Simulation summary

When BaWO3 (Pm-3m) is calculated with r²SCAN, the density of states within about 0.2 eV of the Fermi level is 0.340 states/eV per atom, the shear modulus (Hill average) is 99.94 GPa, the Young's modulus (Hill average) is 258.0 GPa, the elastic constant C11 is 380.6 GPa, the elastic constant C12 is 118.0 GPa and the elastic constant C44 is 83.19 GPa.
We ran GGA-PBEsol on hexagonal tungsten monocarbide (P-6m2) (lattice fixed to that of WN) and found that its density of states within about 0.2 eV of the Fermi level is 0.133 states/eV per atom.
When InBPSb (Pmm2) is calculated with PET-MAD-S 1.6 (machine-learned potential), the volume is 21.3 Å³ per atom.
We ran RPBE on FeIr3Ni2 (P3m1) and found that its density of states within about 0.2 eV of the Fermi level is 1.602 states/eV per atom.
When ordered AlP0.5As0.5 (R3m) is calculated with PET-OMat-S (machine-learned potential), the elastic constant C44 is 37.73 GPa, the Poisson's ratio (Hill average) is 0.258, the Vickers hardness (empirical estimate) is 6.437 GPa, the longitudinal speed of sound in a polycrystal is 6.603 km/s, the transverse speed of sound in a polycrystal is 3.773 km/s and the elastic Debye temperature is 444.4 K.
When InGaPBi (Pmm2) (lattice fixed to that of InAlPBi) is calculated with GGA-PBE, the mean distance to the nearest neighbour is 2.583 Å and the mean distance from the Ga site to its 4 nearest neighbours is 2.610 Å.
When Sr2NiOsO6 (I4/m) is calculated with PBE+U, the volume is 12.6 Å³ per atom.
We ran PBE+D3(BJ) on ordered Mg0.25Zn0.75Se (Pmm2) and found that its mean electron mass is 0.12 electron masses.
When NiAs-type niobium(II) sulfide is calculated with CHGNet 0.3.0 (machine-learned potential) (remark: without LO-TO splitting), the top optical phonon is 261 cm⁻¹.
When 9R-zinc monosulfide is calculated with HSEsol, the calculated band gap is 3.38 eV. Experimentally, ZnS (phase not stated) has a band gap of 3.68 eV (bulk, approximate value).
When ordered Ta0.5Nb0.5B (P2_1/m) (P21/m atomic arrangement with 60% mixed pairs) is calculated with GGA-PBE, the density of states within about 0.4 eV of the Fermi level is 0.218 states/eV per atom.
We ran PBE+U on Bi4CoNi3O12 (P-1) and found that its lattice constant a is 5.492 Å, its lattice constant b is 5.725 Å and its lattice constant c is 7.832 Å.